Simulation summary

SCAN run on LiRu3Si2 (space group P6/mmm), keeping the YRu3Si2 lattice finished: near-Fermi-level density of states (DOS, window half-width ≈ 0.2 eV) = 0.681 states/eV per atom, spin polarization near the Fermi level = -29.48 %, largest atomic spin magnetic moment = 0.771 μ_B